PBEsol ΔSCF on r2SCAN+rVV10 geometries predicts that a surface O atom (bonded to Zr, and to C of the adsorbate; 0.5 Å above the adsorbate-free surface's top heavy atom) beside reacted CF2 (split into CF (on O and Zr) and F (on Zr)) on clean monoclinic ZrO$_2$(-111) surface (adsorption density 0.75 nm⁻²) (remark: its lab check passed, but had no case like this; other products may be lower) has an E$_B$(O 1s) (adsorbate-free surface E$_{vac}$ = 0, calibrated to one experimental line) of 537.80 eV and a ΔE$_B$(O 1s) relative to the substrate line of 2.46 eV. rev-vdW-DF2//r2SCAN+rVV10 gives the reaction Zr* + 4 F* + 3 iPrOH(g) → ZrF(OiPr)3(g) + 3 HF(g) at the added Zr atom (originally bonded to 6 F) on β-ZrF$_4$(100) bearing one additional ZrF$_4$ unit (1.54 nm² surface cell) (remark: r2SCAN+rVV10 missed its lab check on which materials etch) a ΔE$_{overall}$ per atom removed of 2.51 eV. HISS gives the (Sn$_\text{Ge}$–N$_\text{Ge}$) defect complex in Ge (germanium) (net magnetization 0 μB (q = +1), 1 μB (q = 0)) (remark: this method missed its lab check) a (+/0) level relative to the valence band maximum of 0.59 eV and a (+/0) level's depth below the conduction band minimum of 0.48 eV. PBEsol on HSE06 geometries predicts that the (Si$_\text{Zn}$–Cu$_\text{Zn}$) defect complex in ZnO (zinc monoxide) (charge +2, spin 1/2, about C1 symmetry, nucleus: O with 1 Cu at 1.88 Å and 3 Zn at 1.98 to 2.00 Å, 1.88 Å from the atom with the most spin) has an isotropic ¹⁷O hyperfine constant A$_{iso}$ of -9.03 MHz, a ¹⁷O dipolar hyperfine coupling T (A∥ = a$_{iso}$ + 2T) of -15.4 MHz, a ¹⁷O nuclear quadrupole coupling e²Qq/h of -1.67 MHz and a spin-up minus spin-down electron count in the atom's Voronoi cell of 0.093 electrons. one-shot HSE06 on r2SCAN+rVV10 orbitals and geometries gives a self-standing CeO$_2$(100) film of 6 cationic layers derived from the bulk Fm-3m fluorite structure (29 Å² surface cell, 1 HCl added to each of the top and bottom faces) (remark: not checked against measurements) a γ$_{surf}$ (mean of both faces, relative to the crystal and free HCl at 0 K) of 0.50 J m⁻², a film energy relative to the bulk cubic (fluorite, Fm-3m) phase and free HCl molecules at 0 K of 154.5 meV per cation and a reaction energy per HCl taken up by the bare film (negative if exothermic) of -1.849 eV. rev-vdW-DF2 gives C$_2$H$_5$(ads) → CH$_3$CH(ads) + H(ads) on HfSi(210) (Si termination, b < c < a setting) (remark: not checked against measurements) a ΔE$_r$ (each adsorbed species calculated separately) of -0.37 eV. rev-vdW-DF2 gives the dissociation of adsorbed HCOOH into adsorbed HCOO and H on CO-precovered Rh(211) (9.4 CO per nm²) (surface cell area 1.07 nm²) (remark: this method missed its lab check on clean surfaces' barriers) an E$_{TS}$ − E$_{IS}$, with the adsorbed reactant as initial state of 1.13 eV, a reverse E$_a$ relative to isolated adsorbed products of 0.90 eV, a transition-state energy relative to the gas-phase reactant of 0.38 eV and a transition-state energy relative to that on the clean surface, both referenced to the gas phase of 1.01 eV. PBEsol on HSE06 geometries gives substitutional vanadium on the La site in hexagonal lanthanum(III) oxide (charge +1, spin 1/2, about Cs symmetry, nucleus: V with 4 O at 1.77 to 1.86 Å, part of the defect and with the most spin) a spin-up minus spin-down electron count in the atom's Voronoi cell of 0.881 electrons.